Simulation summary

rev-vdW-DF2 gives an adlayer of CH3C on Al-terminated D023-ZrAl3(110) (slab area 1.47 × 10⁻¹⁴ cm² per cell) (remark: not checked against measurements; the surface itself rearranges) a mean formation energy per adsorbate (8.2 per nm², against CH4(g) and H2(g)) of 2.34 eV, a mean formation energy per adsorbate (8.8 per nm², against CH4(g) and H2(g)) of 2.42 eV, a mean formation energy per adsorbate (9.5 per nm², against CH4(g) and H2(g)) of 2.49 eV and a mean formation energy per adsorbate (10.2 per nm², against CH4(g) and H2(g)) of 2.57 eV.
r2SCAN+rVV10//rev-vdW-DF2 gives a layer of Cl atoms on the Al/Cu-terminated (001) facet of η2-CuAl (lattice axes ordered b < c < a) (slab area 1.23 × 10⁻¹⁴ cm² per cell) (remark: not checked against measurements; the surface itself rearranges; may be far too high, as forms that rebuild the surface were set aside) a mean formation energy per adsorbate (10.6 per nm², against Cl2(g)) of -2.23 eV.
rev-vdW-DF2 gives an adlayer of RhCp on Rh(100) (slab area 1.82 × 10⁻¹⁴ cm² per cell) (remark: not checked against measurements) a mean formation energy per adsorbate (5.5 per nm², against Rh(s), CH4(g) and H2(g)) of 5.46 eV.
r2SCAN+rVV10//rev-vdW-DF2 predicts that a MeCp overlayer on Ir(100) (slab area 1.86 × 10⁻¹⁴ cm² per cell) (remark: not checked against measurements) has a mean formation energy per adsorbate (0.5 per nm², against CH4(g) and H2(g)) of 3.70 eV, a mean formation energy per adsorbate (1.1 per nm², against CH4(g) and H2(g)) of 3.76 eV, a mean formation energy per adsorbate (1.6 per nm², against CH4(g) and H2(g)) of 3.81 eV, a mean formation energy per adsorbate (2.1 per nm², against CH4(g) and H2(g)) of 3.87 eV and a mean formation energy per adsorbate (2.7 per nm², against CH4(g) and H2(g)) of 3.95 eV.
optB88-vdW//rev-vdW-DF2 gives an adlayer of CN on Al/Cu-terminated θ-CuAl2(101) (slab area 1.41 × 10⁻¹⁴ cm² per cell) (remark: not checked against measurements; the surface itself rearranges; lies above a mixture of thinner and denser layers in rev-vdW-DF2) a mean formation energy per adsorbate (2.8 per nm², against CH4(g), NH3(g) and H2(g)) of 2.24 eV.